{"compound": "bare C54-TiSi2(001)", "system": "surface Ti atom (bonded to 8 Si, and to 5 C of the adsorbate; 0.5 Å above the adsorbate-free surface's top heavy atom) beside reacted Pt(MeCp)Me3 (split into C3H9Pt (on Si and Ti) and C6H7 (on Ti)), coverage 0.64 per nm²", "method": "PBEsol ΔSCF on r2SCAN+rVV10 geometries", "remark": "its lab check passed, but had no case like this; the thin slab distorts; the surface is metastable, as it has a lower form; other products may be lower", "Ti 2p3/2 binding energy shift relative to the substrate peak [eV]": 0.88}